{"compound": "manganese(II) metaphosphate (MnP2O6)", "space_group": "C2/c", "system": "(100) face, O termination above P, from the bulk band edges", "method": "r2SCAN+U", "E_vac − E_VBM [eV]": 7.42}
{"compound": "Ba2GeTe2Se2", "space_group": "P21/m", "system": "N-for-Te substitution (N_Te), crystallographic site 2e at (0.61, 0.25, 0.91), synthesis conditions most favoring the defect", "method": "r2SCAN+rVV10 with HSE06 band edges", "defect formation energy at the valence band maximum (q = +1) [eV]": 2.81, "defect formation energy at the valence band maximum (q = -1) [eV]": 4.28}
{"compound": "ZrIn3", "space_group": "I4/mmm", "system": "(001) surface, ending in 2 In over In", "method": "r²SCAN", "vacuum work function [eV]": 4.20}
{"compound": "Zr0.5Mn0.5Pt3", "space_group": "Pm-3m", "system": "random solid solution", "method": "r²SCAN", "formation energy [eV per atom]": -0.82}
{"compound": "PtY2S", "space_group": "Cmcm", "system": "(021) face, YS termination above Pt", "method": "r²SCAN", "specific surface energy [J m-2]": 1.37}
{"compound": "GaZn2AgO4", "space_group": "I-42m", "system": "(110) face, O termination above 2 Zn and, on the other side, AgGaO2 termination above O", "method": "r²SCAN", "surface energy averaged over both terminations [J m-2]": 1.09, "energy of filled surface states above the top of the valence band [eV]": 0.13, "average tensile surface stress (τ11 + τ22)/2 [N/m]": -0.2}
{"compound": "Y3C2", "space_group": "R-3m", "system": "(0001) face, Y termination above C", "method": "r2SCAN+rVV10", "vacuum work function [eV]": 3.69}
{"compound": "luzonite-type In0.25Ga0.75As", "system": "(210) face, As termination above 2 Ga, from the bulk band edges", "method": "r2SCAN+rVV10", "E_vac − E_VBM [eV]": 4.88}
{"compound": "Bi2Se2S", "space_group": "R-3m", "system": "neutral missing Bi atom (V_Bi), Bi-rich conditions", "method": "r2SCAN+rVV10", "remark": "ends as Se on Bi's site beside a vacancy of Se", "unrelaxed E_form [eV]": 3.59}
{"compound": "RhI2Cl", "space_group": "C2/m", "method": "r2SCAN+rVV10", "formation energy [eV per atom]": -0.54}
{"compound": "bixbyite dysprosium sesquioxide", "system": "interstitial Ru (Ru_i)", "method": "r2SCAN with HSE06 band edges", "remark": "further charges may be stable", "emission FWHM at 300 K for hole capture in charge state +1 [eV]": 0.72}
{"compound": "2H-tungsten(IV) selenide", "system": "self-trapped hole (STH)", "method": "r2SCAN+rVV10", "remark": "no self-trapped carrier was found", "self-trapping energy EST [eV]": 0.00}